With DFT (PBEsol), we obtain for S randomly substituted for Cu in Cu (space group Fm-3m) (defect-to-lattice-site ratio 12.0:100) a shortest S–S distance of 2.93 Å, a minimum interatomic distance r_min for S-Cu pairs of 2.21 Å and a shortest Cu–Cu distance of 2.38 Å. With DFT (PBEsol), we obtain for S randomly substituted for Mo in Mo (space group Im-3m) (defect-to-lattice-site ratio 12.0:100) a shortest S–S distance of 2.86 Å, a minimum interatomic distance r_min for S-Mo pairs of 2.36 Å and a shortest Mo–Mo distance of 2.44 Å.